At the HSE06 level, BaGaAlSe4 [P4/nbm] (+1.5% biaxial strain in the (001) plane) shows a calculated VBM–CBM gap of 2.95 eV.
At the HSE06 level, La2Y3Ta2O12 [C2/m] (remark: doubtful: a missing or small moment may come from starting with too little spin, or none) shows an electronic density of states near the Fermi level (within about 0.4 eV) of 0.073 states/eV per atom.